Calculated properties

| Compound | Symmetry | Case | Functional | Remark | Result | measured |
|---|---|---|---|---|---|---|
| MgAl5 | C2/m | (010) surface plane, 4.4 Å thin film | MEAM (force field) | - | γ_surf 0.75 J/m² | - |
| Zr3GeO8 | I-42m | - | GGA-PBEsol | - | hole eff. mass (directional harmonic avg.) 1.863 mₑ | - |
| WS2 (tungsten disulfide) | P63/mmc | atomically thin sheet, 2L | LDA (VWN) | - | hole eff. mass (directional harmonic avg.) 0.894 mₑ | - |
| Y2InGaAl2N6 | P1 | neutral Va_N defect (site 1 of 6), 36-atom supercell, referenced to the pure elements | GGA-PBE | - | formation energy 3.41 eV | - |
| Mg2ZnO3 | P2/m | - | r²SCAN | - | unit cell dimension a 5.175 Å; b-axis length 2.991 Å; lattice parameter c 7.320 Å | - |
| Mn2V2O7 (manganese pyrovanadate) | C2/m | (110) surface plane, 10.0 Å thin film | GGA-PBEsol | - | electron affinity (EA) 4.92 eV | Mn2V2O7 (phase not stated): electron affinity 3.9 eV (film, n-type, undoped, UPS and optical gap) |
| B2 cesium bromide | - | (110) surface plane, 15.0 Å thin film | r2SCAN+D3(BJ) | doubtful: it includes the strain energy of another functional's geometry | γ_surf 0.23 J/m² | - |
| Ta2V | I4/mmm | (110) surface, 4.5 Å film | GGA-PBEsol | - | DOS within ~0.2 eV of E_F 1.565 states/eV per atom | - |
| MnCoPtNi | Pmm2 | - | SevenNet-l3i5 (machine-learned potential) | - | ΔH_f -0.08 eV/atom | - |
| ordered Mg0.5Zn0.5Te | P3m1 | (11-20) surface plane, 8.9 Å thin film | PBE0@PBE | - | theoretical E_g (direct) 3.630 eV | - |
| ordered Sn0.5Si0.5O2 | I-4 | (100) surface plane, 10.5 Å thin film | GGA-PBE | - | ionisation energy 7.96 eV | - |
| MgFeF4 | Cmmm | (100) surface plane, 10.0 Å thin film | GGA-PBEsol | - | mean nearest-neighbour (NN) spacing 1.977 Å; slab thickness between the outermost nuclei 9.234 Å; minimum atomic pair distance r_min 1.879 Å | - |
| m-hafnium oxide | - | (001) surface plane, 7.8 Å thin film | LAK | doubtful: it includes the strain energy of another functional's geometry | γ_surf 1.52 J/m² | - |
| Li4NH (lithium nitride hydride) | I41/a | - | rSCAN | - | theoretical E_g (direct) 2.791 eV | - |
| CsBaI3 | Pnma | (001) surface plane, 10.1 Å thin film | r²SCAN | - | ionisation energy 5.78 eV | - |
| CoNiAl5 | Cm | (010) surface plane, 7.0 Å thin film | r²SCAN | doubtful: it includes the strain energy of another functional's geometry | γ_surf 1.42 J/m² | - |
| NbSnS2 | P63/mmc | neutral Va_Nb defect, 32-atom supercell, referenced to the pure elements | PET-MAD-S 1.6 (machine-learned potential) | - | formation energy 4.90 eV | - |
| RbBiO2 | C2/c | (001) surface plane, 7.6 Å thin film | GGA-PBEsol | - | ionisation energy 4.39 eV | - |
| ZnGeN2 (zinc germanium nitride) | R-3m | neutral O_i defect, 28-atom supercell, referenced to the pure elements | SevenNet-0+D3(BJ) (machine-learned potential) | - | formation energy 0.22 eV | - |
| Tl3Cl2I | P-6m2 | - | GGA-PBE | without LO-TO splitting | ω_max(Γ) 148 cm⁻¹ | - |
| ordered Sn0.75Ge0.25 | P-4m2 | ε_biaxial = -1.6%, strain plane (001) | GGA-PBEsol | - | DOS within ~0.4 eV of E_F 0.098 states/eV per atom | - |
| Co2NiSi6 | I4/mmm | - | GGA-PBE | - | D(E_F) 0.235 states/eV per atom | - |
| ordered MoS1.5Se0.5 | C2/m | atomically thin sheet, 2L | LDA | - | energy of cleavage 0.30 J/m² | - |
| PtNiSi2 | Pmc21 | (010) surface plane, 11.7 Å thin film | PET-OMat-S (machine-learned potential) | - | γ_surf 1.84 J/m² | - |
| WC-type tantalum carbide | P-6m2 | (11-20) surface plane, 4.5 Å thin film | GGA-PBEsol | - | E_vac − E_F 4.16 eV | TaC (Fm-3m): work function 3.8 eV |
| Ga3PAsSb | P3m1 | (11-20) surface plane, 8.2 Å thin film | MACE-MPA-0 (machine-learned potential) | - | γ_surf 0.46 J/m² | - |
| Ta2NbSi6 | C222 | - | r2SCAN+rVV10 | doubtful: it includes the strain energy of another functional's geometry | formation energy referenced to the P6222 phases of TaSi2 and NbSi2 -1.223 meV/atom | - |
| ordered InBr0.5I0.5 | Amm2 | (110) surface plane, 9.8 Å thin film | GGA-PBEsol | - | electron affinity (EA) 3.59 eV | - |
| YScInN3 | I4mm | (110) surface plane, 7.1 Å thin film | GGA-PBE | - | theoretical VBM–CBM gap 0.76 eV | - |
| AuCoAs2 | P-3m1 | - | GGA-PBEsol | - | DOS within ~0.2 eV of E_F 0.727 states/eV per atom; mean Fermi speed 3.961 10⁵ m/s | - |
| MgZnCd4O6 | P3m1 | - | MACE-MPA-0 (machine-learned potential) | - | ΔH_f -1.45 eV/atom | - |
| EuPd2Si2 | I4/mmm | (100) surface plane, 4.2 Å thin film | PW91 | - | net magnetization 1.43 μB per atom | - |